Task: estimate the r2SCAN-D4//ωB97X-D3(BJ) result for the gas-phase dissociation GaBr3(NCMe) → GaBr3 + MeCN (NCMe: acetonitrile) (remark: not checked against measurements).
Answer: bond dissociation energy (BDE) at 0 K 0.84 eV